Calculated properties

With rev-vdW-DF2//r2SCAN+rVV10, we obtain for the etch step *NH + HCl(g) → Cl (on 1 Si) + *NH-H (HCl splitting its H-Cl bond; once the site has reacted with 1 HCl) on bare (101̄0) surface of β-Si₃N₄ (1.32 nm² cell) (remark: not checked against measurements; other bonds change too) a reaction energy (from the separated reactants to the product) of -3.90 eV. With rev-vdW-DF2, we obtain for the reaction Al(iPr-amd)Cl2* → Al(iPr-amd)Cl* + Cl* on Al-terminated NiAl(100) (iPr-amd: N,N'-diisopropylacetamidinate) (remark: this method puts whole depositions too far uphill) a reaction energy (each species adsorbed separately) of -0.42 eV. Calculations on the reaction OH* → H* + O* on Si-terminated tetragonal MoSi2(112) precovered with 7.3 O per nm² (1.24 nm² cell) with optB88-vdW//rev-vdW-DF2 (remark: not checked against measurements; the surface itself rearranges; the layer rearranges into a lower form than its reference; the layer has a lower arrangement that the search missed; may include a further rebuilding of the surface; the products may have a lower form, or attract) yield a reaction energy (each species adsorbed separately) of -0.65 eV. With RPBE//r2SCAN+rVV10, we obtain for the etch step (*Si)2(*SiCl)SiCl + HCl(g) → (*Si)2SiCl2 + *SiHCl (HCl breaking the Si-Si dimer bond; doped with As; As in place of a subsurface Si, two bonds from the site) on Cl-terminated Si(100)-(2×1) (one Cl per dimer atom) (1.18 nm² cell) (remark: not checked against measurements; a state is metallic, and so sensitive to the k-mesh; for very heavy doping, and the dopant's effect is uncertain by about 0.1 eV) a reaction energy (from the separated reactants to the product) of 0.91 eV. With ωB97M-V//r2SCAN+rVV10, we obtain for the reaction PH2* → PH* + H* (decomposition of an adsorbed fragment; the group's H moves to a surface C atom that is bonded to its site) at the two atoms of one dimer (C-PH2 and bare C) on 2×1-reconstructed diamond(001) surface, otherwise fully H-terminated (1.01 nm² cell) (remark: not checked against measurements) a reaction energy of -1.09 eV. With r2SCAN+rVV10//rev-vdW-DF2, we obtain for the reaction Al(hfac)(CH3)2* → Al(CH3)2* + hfac* on Al/Cu-terminated η2-CuAl(001) (axes b < c < a) (hfac: hexafluoroacetylacetonate) (remark: this method puts whole depositions too far uphill) a reaction energy (each species adsorbed separately) of 0.96 eV. With optB88-vdW//rev-vdW-DF2, we obtain for Si₃H₈* dissociating to SiH₃SiH₂SiH₂* + H* on Co/Si-terminated CoSi(100) at 2.6 acac/nm² (1.56 nm² cell, acac: acetylacetonate) (remark: not checked against measurements; an adsorbate has partly split; it may split as it lands) a reaction energy (each species adsorbed separately) of 0.26 eV. With rev-vdW-DF2, we obtain for the Pt(111) surface reaction H* + AlF* → HF* + Al* (remark: this method puts whole depositions too far uphill) a reaction energy (each species adsorbed separately) of 2.33 eV.